DFT results

formula, symmetry, functional, remark, bulk modulus [GPa]
AgSbSe, #31, PET-OMat-S (machine-learned potential), -, 53
Mg3Sc2Fe, #123, HSE06, -, 56
MoAuAl, #107, PBEsol, -, 189
Mg4SnSiO8, #216, PET-OMat-S (machine-learned potential), -, 148
LiLa2AuO2Te2, #115, PBEsol, -, 67
KRbCrH5, #47, HISS, not the ground state, 21
SnPb3Ge4Si4, #1, PBEsol, -, 56
In2GaBi3, #119, PET-OMat-S (machine-learned potential), -, 32
Sc6Ga2C, #225, PET-OMAD-S (machine-learned potential), -, 74
NbRh2Zn, P4/mmm, PBEsol, -, 216
Cr6MnCoSn4, #107, PET-OMat-S (machine-learned potential), -, 47
BaCaCu2Ag2, #164, HSE06, -, 38